Simulation summary

According to transition-state theory on optB88-vdW//r²SCAN+rVV10, the reaction O-H* + Hf(MeCp)2Me(OMe) → O-Hf(MeCp)2Me* + MeOH (Hf(MeCp)2Me(OMe) = methoxo(methyl)bis(methylcyclopentadienyl)hafnium) at a full inhibitor layer of (dimethylamino)trimethylsilane (bound by SiMe3(NMe2) + H* → SiC3H9* + C2H7N; 2.5 per nm²), less one molecule per cell, on amorphous HfO2 with 6.7 OH per 100 Å² of surface (lateral cell area 1.19 nm², under 10 Pa of gas) (remark: not checked against measurements; one patch of a glass that a learned potential made; with estimated vibrations) has a log10 of the net turnover frequency in s⁻¹ at 150 °C, neglecting competing reactions of -9.6, a log10 of the net turnover frequency in s⁻¹ at 250 °C, neglecting competing reactions of -8.0 and a log10 of the net turnover frequency in s⁻¹ at 350 °C, neglecting competing reactions of -7.6.